First-principles data

Si2CGe (No. 156), +0.8% [11-20] uniaxial strain
functional: PBEsol
mean transverse strain: -0.300 %